Computed values

We ran VASP (PBE+U) on Pt(100)|MgO|NiO|MgO at −0.2% strain and found that its Φ is 3.67 eV, its E$_{order}$ is 73.8 meV and its work of separation W$_{sep}$ is 0.704 J m⁻².

We ran PBE+U on Pd(100)|MgO|NiO|MgO at −0.7% strain and found that its Φ is 3.50 eV, its E$_{order}$ is 108 meV and its work of separation W$_{sep}$ is 0.684 J m⁻².